{"formula": "non-crystalline In–Ga–Zn oxide with [In]:[Ga]:[Zn] = 3:1:1", "case": "O atom (bonded to 2 In and 1 Ga; 2.72 Å from the defect) at an O vacancy with one H 2.8 Å away (charge -1; as H on metal; the missing O was bonded to 3 In and 1 Ga; the metals nearest to the vacant site are Ga at 1.4 Å, In at 2.0 Å, In at 2.5 Å, In at 3.6 Å and Ga at 3.9 Å)", "xc": "LAK on r2SCAN geometries", "remark": "such values missed their lab check; a learned potential made the glass; metals trap two of the electrons, and in HSE06 such forms are almost never as stable as charge +1", "C_Q (e²qQ/h) of ¹⁷O [MHz]": 3.53}
{"formula": "amorphous In-Ga oxide (In:Ga = 1:2)", "case": "O atom (of a hydroxyl; neighbours Ga at 1.91 Å (which has 5 O), Ga at 2.07 Å (5 O), In at 2.31 Å (6 O); H at 1.003 Å; 1.0 Å from the defect) at interstitial H (charge +1; as a hydroxyl; nearest metals Ga at 2.3 Å, Ga at 2.5 Å, Ga at 2.6 Å, In at 2.8 Å and In at 2.9 Å)", "xc": "HSE06 on r2SCAN geometries", "remark": "such values missed their lab check; a learned potential made the glass; the sign means little, as η is near 1", "C_Q (e²qQ/h) of ¹⁷O [MHz]": -4.53, "EFG tensor asymmetry": 0.96}